Simulation summary

| crystal | symmetry | case | theory | calculated bandgap [eV] | lab value |
|---|---|---|---|---|---|
| monoclinic Ga₂MgSe₂Te₂ | C2 | (100)-plane biaxial strain: +1% | HSE06 | 2.28 | - |
| cubic silver iodide | Fm3̄m | - | GW (G0W0 from HSE06) | 2.07 | AgI (wurtzite, P63mc): band gap 2.8 eV (300 K) |